Compound & Space group & Case & Theory & Remark & Result \\
\hline
Mo2Ba3O7 & I4/mmm & (110)-plane biaxial strain: -3%, cell clamped out of plane & DFT (PBE) & - & average DOS within approximately ±0.4 eV of the Fermi level 0.344 states/eV per atom \\
NiPtIr2Si4 & Pm & -1.2% uniaxial strain parallel to [100] & DFT (PBE) & - & longest Si bond length in the first coordination shell 2.809 Å; mean lateral strain ε_lat 0.385 % \\
Mg2CdIn2SiO8 & Cm & +1.6% biaxial strain in the (001) plane & PBE0@PBE & - & computed band gap 3.66 eV \\
CsCl-type LiAu & Pm-3m & - & DFT (PBEsol) & doubtful & lattice parameter a 3.056 Å; average nearest-neighbour interatomic distance 2.647 Å \\
L12 titanium trialuminide & - & - & DFT (PBE) & - & average DOS within approximately ±0.2 eV of the Fermi level 0.578 states/eV per atom; mean carrier speed at the Fermi energy 5.223 10⁵ m/s \\
Al3Co2Sm & P6/mmm & (0001) biaxial strain, ε = +1.5% & DFT (PBEsol) & doubtful: the reference from which the result counts may be unsound & strain-induced change in total energy 1.357 meV/atom \\
hexagonal diamond Sn & P63/mmc & - & PET-OMAD-S (machine-learned potential) & - & elastic constant C44 15.15 GPa \\
Mo4Ti4C5 & Cm & (010) biaxial strain, ε = +2% & DFT-LDA & - & average DOS within approximately ±0.4 eV of the Fermi level 0.540 states/eV per atom \\
ordered Si0.5Ge2.5Sb4 & Pm & - & MACE-MPA-0 (machine-learned potential) & - & GH 8.99 GPa; E_Hill 23.50 GPa; ν (Hill average) 0.307; longitudinal sound velocity vl (polycrystalline) 2.530 km/s; S-wave velocity of the polycrystalline material 1.335 km/s; elastic-constant Debye temperature TD 139.8 K \\
Co2W2CS & Pmn2_1 & - & revTPSS & - & average DOS within approximately ±0.4 eV of the Fermi level 0.629 states/eV per atom \\
K6CSe & P-6m2 & - & DFT (PBE) & doubtful & average DOS within approximately ±0.2 eV of the Fermi level 0.443 states/eV per atom \\
ZnPb3S2Se2 & Cm & - & MACE-MPA-0 (machine-learned potential) & without LO-TO splitting & highest optical phonon frequency at Γ 273 1/cm \\